First-principles data

compound; space group; case; method; result
Ge2SSe; P21/m; sheet, 2 layers; WC; mean electron effective mass 0.23 electron masses
Pt2CdSn; P-6m2; (11-20) surface, 8.3 Å film; PET-OMAD-S (machine-learned potential); surface energy 1.13 J/m²